DFT results

We ran DD-r²SCAN on a missing C atom in 4H-SiC (cubic-like C lattice site (k), N↑ − N↓ = 1 at charge +1 and 0 at charge 0 (moments in μB), local-minimum but not lowest-energy structure at charge 0) (remark: a lower electronic state was found; such values missed their lab check) and found that its vertical emission energy if radiative (electron capture at charge +1) is 0.83 eV, its vertical photoionization energy (electron release from charge 0) is 2.26 eV, its vertical emission energy if radiative (hole capture at charge 0) is 1.25 eV and its vertical photoionization energy (hole release from charge +1) is 2.67 eV.
We ran DFT (r2SCAN) on a Mo substitutional on Hf in monoclinic HfO2 (No. 14) (M_tot = 1 μ_B at q = +1, M_tot = 2 μ_B at q = 0) (remark: such energies were too low in their lab check) and found that its vertical emission energy if radiative (electron capture at charge +1) is 1.62 eV and its vertical photoionization energy (electron release from charge 0) is 3.46 eV.
We ran hybrid DFT (HSE06) on a missing Hf atom in HfSiO4 (No. 141) (M_tot = 1 μ_B at q = -3, M_tot = 0 μ_B at q = -4) (remark: one charge is never the lowest (negative U); such energies were too low in their lab check) and found that its vertical emission energy if radiative (electron capture at charge -3) is 3.74 eV, its vertical photoionization energy (electron release from charge -4) is 6.21 eV, its vertical emission energy if radiative (hole capture at charge -4) is 1.03 eV and its vertical photoionization energy (hole release from charge -3) is 3.50 eV.
We ran HISS on the vacancy–Sn complex (v_Si–Sn_Si) in Si (M_tot = 2 μ_B at q = 0, M_tot = 1 μ_B at q = -1) (remark: it has rearranged away from the named sites; the spin is unsure; such values missed their lab check) and found that its vertical emission energy if radiative (electron capture at charge 0) is 0.32 eV, its vertical photoionization energy (electron release from charge -1) is 0.58 eV, its vertical emission energy if radiative (hole capture at charge -1) is 0.84 eV and its vertical photoionization energy (hole release from charge 0) is 1.10 eV.
When Ag on Ga's site in InGaZnO4 (P2/m) (with its cations ordered, net spin 1 μB at charge +1 and 0 μB at charge 0) is calculated with DFT (r2SCAN) (remark: one charge would lose its carrier to a band; depends on the cell's size; such energies were too low in their lab check), the vertical emission energy if radiative (electron capture at charge +1) is 1.62 eV and the vertical photoionization energy (hole release from charge +1) is 0.17 eV.
When a Ge substitutional on N in GaN (M_tot = 2 μ_B at q = +3, M_tot = 3 μ_B at q = +2) is calculated with HISS (remark: one charge is never the lowest (negative U); the same atoms are lower as another defect; the spin is unsure; a lower electronic state was found; such values missed their lab check), the vertical emission energy if radiative (electron capture at charge +3) is 0.80 eV and the vertical photoionization energy (hole release from charge +3) is 3.26 eV.
When an O self-interstitial in alpha-Al2O3 (M_tot = 2 μ_B at q = +2, M_tot = 1 μ_B at q = +1) is calculated with HISS (remark: the same atoms are lower as another defect; the spin is unsure; such values missed their lab check), the vertical emission energy if radiative (electron capture at charge +2) is 6.99 eV and the vertical photoionization energy (hole release from charge +2) is 2.46 eV.
We ran hybrid DFT (HSE06) on a missing Si atom in alpha-quartz SiO2 (No. 154) (net magnetization 1 μB (q = -3), 0 μB (q = -4), metastable geometry for q = -3) (remark: an unsure charge correction; such energies were too low in their lab check) and found that its vertical emission energy if radiative (electron capture at charge -3) is 1.35 eV, its vertical photoionization energy (electron release from charge -4) is 3.69 eV, its vertical emission energy if radiative (hole capture at charge -4) is 4.13 eV and its vertical photoionization energy (hole release from charge -3) is 6.47 eV.